Task: estimate the HSE06 result for the indium–indium complex (InSn–InSn) in tetragonal rutile tin dioxide (charge 0, spin 1, about Cs symmetry, nucleus: Sn with 6 O at 2.05 to 2.08 Å, 7.4 Å from the atom with the most spin, mean of 2 alike) (remark: the isotropic part lacks core polarization).
Answer: principal ¹¹⁹Sn hyperfine value (smallest in size) 7.97 MHz, principal ¹¹⁹Sn hyperfine value (middle in size) 9.34 MHz and principal ¹¹⁹Sn hyperfine value (largest in size) 9.45 MHz

Task: estimate the HSE06 result for the tin–sulfur complex (SnHf–SO) in monoclinic hafnium oxide [P2_1/c] (charge +1, spin 1/2, on the O site with 3 Hf at a mean 2.08 Å, about C1 symmetry, nucleus: Sn with 5 O at 2.01 to 2.22 Å and 1 S at 2.33 Å, part of the defect, 2.33 Å from the atom with the most spin) (remark: this charge is never the stable one; the isotropic part lacks core polarization).
Answer: principal ¹¹⁹Sn hyperfine value (smallest in size) -1.37 MHz, principal ¹¹⁹Sn hyperfine value (middle in size) 25.6 MHz and principal ¹¹⁹Sn hyperfine value (largest in size) 38.7 MHz